1. ordered PbTe0.75S0.25 (Pm-3m): r²SCAN bulk modulus B 47 GPa
2. ZrSeF2 (P4/mmm), point defect Ti_{Zr}, 1-in-8 replacement: HSE calculated width of the largest electronic gap close to EF 0.875 eV, calculated energy of the lowest unoccupied state relative to the highest occupied state 0.875 eV